Computed values

1. ordered Ge₀.₅Si₀.₅O₂ (space group P2₁, #4), -1.5% biaxial strain in the (001) plane: DFT-PBEsol lattice constant a 4.918 Å, lattice constant b 4.958 Å, lattice constant c 7.046 Å, density 3.184 g/cm³, mean distance to the nearest neighbour 1.665 Å, shortest distance from Ge to its first shell of neighbours 1.744 Å
2. 1T-PtSe2 (space group P-3m1), -2% biaxial strain in the (0001) plane: PBE+D3(BJ) lattice constant a 3.696 Å, lattice constant c 4.949 Å, density 10.01 g/cm³, mean distance to the nearest neighbour 2.512 Å, shortest distance from Pt to its first shell of neighbours 2.512 Å, longest distance from Pt to its first shell of neighbours 2.512 Å; vs expt.: unstrained PtSe2 (P-3m1): density = 9.53 g/cm³; unstrained PtSe2 (trigonal, C6, P-3m1): a = 3.724, c = 5.062 Å
3. MoSe2 (space group Pa-3), at 3 GPa: DFT-PBEsol lattice constant a 6.139 Å, density 7.290 g/cm³, mean distance to the nearest neighbour 2.535 Å, mean distance from the Mo site to its 6 nearest neighbours 2.535 Å; vs expt.: MoSe2 (hexagonal, P63/mmc) at ambient pressure: density = 6.9806 g/cm³ (single crystal)
4. InGa₃Se₃S (space group P3m1, #156), -1% biaxial strain in the (0001) plane: PBE+D3(BJ) lattice constant a 3.750 Å, lattice constant c 16.09 Å, density 5.025 g/cm³, mean distance to the nearest neighbour 2.480 Å, shortest distance from In to its first shell of neighbours 2.603 Å, longest distance from In to its first shell of neighbours 2.615 Å
5. ordered MnSe₀.₅Te₀.₅ (space group P6̄m2, #187), +2.4% biaxial strain in the (0001) plane: DFT-PBE lattice constant a 4.015 Å, lattice constant c 6.219 Å, density 6.053 g/cm³, mean distance to the nearest neighbour 2.764 Å, shortest distance from Te to its first shell of neighbours 2.849 Å, longest distance from Te to its first shell of neighbours 2.849 Å
6. Sc2InN3 (space group C2/m): DFT-PBEsol lattice constant a 14.00 Å, lattice constant b 3.220 Å, lattice constant c 6.388 Å, density 5.856 g/cm³, mean distance to the nearest neighbour 2.232 Å, β of the conventional cell 103.6 °
7. W4SSe7 (space group P3m1): rev-vdW-DF2 lattice constant a 3.285 Å, lattice constant c 26.02 Å, density 9.016 g/cm³, mean distance to the nearest neighbour 2.525 Å, shortest distance from Se to its first shell of neighbours 2.542 Å, longest distance from Se to its first shell of neighbours 2.550 Å
8. MgI2 (space group R-3m): PBE+D3(BJ) lattice constant a 4.124 Å, lattice constant c 20.55 Å, density 4.578 g/cm³, mean distance to the nearest neighbour 2.912 Å, shortest distance from I to its first shell of neighbours 2.912 Å, longest distance from I to its first shell of neighbours 2.912 Å; vs expt.: MgI2 (hexagonal, P-3m1): density = 4.43 g/cm³